DFT results

When orthorhombic ZrPdSi in Pnma ((001) in-plane biaxial strain of +4.5%) is calculated with r2SCAN+D3(BJ), the atomic volume is 17 A^3/atom.